CH3C(CH)CH(ads) → CH3CCH(ads) + CH(ads) on Mo(321) was studied in harmonic transition-state theory on r2SCAN+rVV10//rev-vdW-DF2 (remark: the same calculation in rev-vdW-DF2 missed its lab check on barriers), where its log10 of the forward rate constant in s⁻¹ (200 °C) equals 5.6, its log10 of the forward rate constant in s⁻¹ (300 °C) equals 6.9, its log10 of the forward rate constant in s⁻¹ (400 °C) equals 7.8 and its log10 of the backward rate constant in s⁻¹ (300 °C, per site at unit coverages) equals 0.8.
Within harmonic transition-state theory on optB88-vdW//rev-vdW-DF2, the reaction COH* → OH* + C* on Si-terminated hexagonal MoSi2(10-11) (remark: the same calculation in rev-vdW-DF2 missed its lab check on barriers) is found to have a log10 of the forward rate constant in s⁻¹ (200 °C) of 5.5, a log10 of the forward rate constant in s⁻¹ (300 °C) of 6.7, a log10 of the forward rate constant in s⁻¹ (400 °C) of 7.6 and a log10 of the backward rate constant in s⁻¹ (300 °C, per site at unit coverages) of -6.2.